## Zr2GaSb3 in P-4m2
r2SCAN results
net spin moment: 0.00 μ_B/atom

## Hf2SnC MAX phase in P63/mmc
r2SCAN results
net spin moment: 0.00 μ_B/atom

## ordered Bi2Te2.5S0.5 in Cm, No. 8
r2SCAN+rVV10 results
net spin moment: 0.00 μ_B/atom

## SrMg2P2O8 in P-3, No. 147
HSE06 results
net spin moment: 0.00 μ_B/atom

## Ca4Sb2S in I-42d, No. 122
HSE06 results
net spin moment: 0.00 μ_B/atom

## Ba2GeS4 in Pnma, No. 62
r2SCAN results
net spin moment: 0.00 μ_B/atom

## Bi8Se3 in R-3m, No. 166
r2SCAN+D4 results
net spin moment: 0.00 μ_B/atom

## Cu3Ca2O5 in Cmmm, No. 65
r2SCAN+rVV10 results
net spin moment: 0.00 μ_B/atom

## Lu2GeO5 in C2/c, No. 15
r2SCAN+rVV10 results
net spin moment: 0.00 μ_B/atom

## InAg2Sr in Pnma, No. 62
r2SCAN results
net spin moment: 0.00 μ_B/atom

## Sn2NiSr in Cmcm, No. 63
r2SCAN+rVV10 results
net spin moment: 0.00 μ_B/atom

## Bi3Te in Pmm2, No. 25
r2SCAN+rVV10 results
net spin moment: 0.00 μ_B/atom

## monoclinic WO3 in P21/c, No. 14
r2SCAN+rVV10 results
net spin moment: 0.00 μ_B/atom

## Ni2CoB in Pnma, No. 62
r2SCAN results
net spin moment: 0.48 μ_B/atom

## Ga7La24SbO48 in Cm, No. 8
r2SCANh results
net spin moment: 0.00 μ_B/atom

## 1T-NbTe2
vdW-DF3-opt2 results
net spin moment: 0.00 μ_B/atom